Simulation summary

According to HSEsol, LiZrRhSi (F-43m) has an elastic modulus C44 of 112.0 GPa, a Poisson's ratio from the Hill-averaged bulk and shear moduli of 0.280, an aggregate compressional wave velocity V_P of 6.504 km/s, a transverse acoustic velocity v_T in polycrystalline form of 3.594 km/s and a Debye characteristic temperature from elastic data of 492.8 K.
According to EAM (force field), FeCoAl2 (P4/mmm) has an elastic modulus C44 of 69.88 GPa, a Poisson's ratio from the Hill-averaged bulk and shear moduli of 0.354, an aggregate compressional wave velocity V_P of 5.667 km/s, a transverse acoustic velocity v_T in polycrystalline form of 2.696 km/s and a Debye characteristic temperature from elastic data of 382.3 K.
At the SevenNet-l3i5 (machine-learned potential) level, Sc2SiS (R-3m) shows an elastic modulus C44 of 60.59 GPa, a Poisson's ratio from the Hill-averaged bulk and shear moduli of 0.314, an aggregate compressional wave velocity V_P of 6.624 km/s, a transverse acoustic velocity v_T in polycrystalline form of 3.450 km/s and a Debye characteristic temperature from elastic data of 431.6 K.
At the PET-OMat-S (machine-learned potential) level, Mg4RuZn3 (P4/mmm) shows an elastic modulus C44 of 44.58 GPa and a Poisson's ratio from the Hill-averaged bulk and shear moduli of 0.281.
According to PET-OMat-S (machine-learned potential), Sc3Fe2Ru6Ni (R-3m) has an elastic modulus C44 of 39.03 GPa, a Poisson's ratio from the Hill-averaged bulk and shear moduli of 0.390, an aggregate compressional wave velocity V_P of 5.307 km/s, a transverse acoustic velocity v_T in polycrystalline form of 2.257 km/s and a Debye characteristic temperature from elastic data of 304.6 K.
At the SevenNet-0 (machine-learned potential) level, Ta2Cr (I4/mmm) (remark: doubtful: it relaxed to a cell whose proportions differ from the given one's by over 8%) shows an elastic modulus C44 of 17.04 GPa, a Poisson's ratio from the Hill-averaged bulk and shear moduli of 0.443, an aggregate compressional wave velocity V_P of 4.155 km/s, a transverse acoustic velocity v_T in polycrystalline form of 1.328 km/s and a Debye characteristic temperature from elastic data of 177.7 K.
At the PET-OMat-S (machine-learned potential) level, PbSnTe2 (P4/mmm) shows an elastic modulus C44 of 9.78 GPa, a Poisson's ratio from the Hill-averaged bulk and shear moduli of 0.282, an aggregate compressional wave velocity V_P of 2.994 km/s, a transverse acoustic velocity v_T in polycrystalline form of 1.649 km/s and a Debye characteristic temperature from elastic data of 168.5 K. In the lab, Pb0.50Sn0.50Te (alloy, NaCl type, Fm-3m) shows a Debye temperature of 181.7 K (6.8e+19 carriers per cm³, from elastic constants).
At the SevenNet-l3i5 (machine-learned potential) level, ErSH (P-6m2) shows an elastic modulus C44 of 50.22 GPa, a Poisson's ratio from the Hill-averaged bulk and shear moduli of 0.244, an aggregate compressional wave velocity V_P of 4.699 km/s, a transverse acoustic velocity v_T in polycrystalline form of 2.736 km/s and a Debye characteristic temperature from elastic data of 368.4 K.
At the r2SCAN meta-GGA level, Zr2VNiGe2 (P-4m2) (remark: doubtful) shows an elastic modulus C44 of 76.49 GPa, a μ_orb of the most magnetic element of -0.018 μ_B, a Poisson's ratio from the Hill-averaged bulk and shear moduli of 0.273, an aggregate compressional wave velocity V_P of 5.857 km/s, a transverse acoustic velocity v_T in polycrystalline form of 3.274 km/s and a Debye characteristic temperature from elastic data of 426.1 K.
According to PET-OMat-S (machine-learned potential), Ni3Cd (I4/mmm) (on the lattice of Ni3Ga) has an elastic modulus C44 of 130.6 GPa, a Poisson's ratio from the Hill-averaged bulk and shear moduli of 0.376, an aggregate compressional wave velocity V_P of 5.975 km/s, a transverse acoustic velocity v_T in polycrystalline form of 2.667 km/s and a Debye characteristic temperature from elastic data of 397.9 K.
According to PET-OMAD-S (machine-learned potential), Hf3MoC4 (I4/mmm) has an elastic modulus C44 of 118.5 GPa, a Poisson's ratio from the Hill-averaged bulk and shear moduli of 0.240, an aggregate compressional wave velocity V_P of 6.128 km/s, a transverse acoustic velocity v_T in polycrystalline form of 3.586 km/s and a Debye characteristic temperature from elastic data of 522.5 K.
At the DFT (PBEsol) level, YGaO3 (Pm-3m) shows an elastic modulus C44 of 99.29 GPa, a Poisson's ratio from the Hill-averaged bulk and shear moduli of 0.273, an aggregate compressional wave velocity V_P of 7.392 km/s, a transverse acoustic velocity v_T in polycrystalline form of 4.132 km/s and a Debye characteristic temperature from elastic data of 617.7 K.
At the SevenNet-l3i5 (machine-learned potential) level, MnCoP (P-62m) shows an elastic modulus C44 of 100.4 GPa, a Poisson's ratio from the Hill-averaged bulk and shear moduli of 0.273, an aggregate compressional wave velocity V_P of 5.562 km/s, a transverse acoustic velocity v_T in polycrystalline form of 3.108 km/s and a Debye characteristic temperature from elastic data of 459.4 K.
At the SevenNet-0 (machine-learned potential) level, Zr2Sn (P63/mmc) (on the lattice of Ti2Sn) shows an elastic modulus C44 of 33.38 GPa, a Poisson's ratio from the Hill-averaged bulk and shear moduli of 0.398, an aggregate compressional wave velocity V_P of 5.947 km/s, a transverse acoustic velocity v_T in polycrystalline form of 2.447 km/s and a Debye characteristic temperature from elastic data of 311.5 K.
According to PET-MAD-S 1.6 (machine-learned potential), V10Si6C (P-31m) has an elastic modulus C44 of 136.9 GPa, a Poisson's ratio from the Hill-averaged bulk and shear moduli of 0.202, an aggregate compressional wave velocity V_P of 8.291 km/s, a transverse acoustic velocity v_T in polycrystalline form of 5.069 km/s and a Debye characteristic temperature from elastic data of 721.7 K.
At the DFT-LDA level, Li2PtAl (F-43m) shows an elastic modulus C44 of 72.43 GPa, a Poisson's ratio from the Hill-averaged bulk and shear moduli of 0.309, an aggregate compressional wave velocity V_P of 4.580 km/s, a transverse acoustic velocity v_T in polycrystalline form of 2.410 km/s and a Debye characteristic temperature from elastic data of 340.2 K.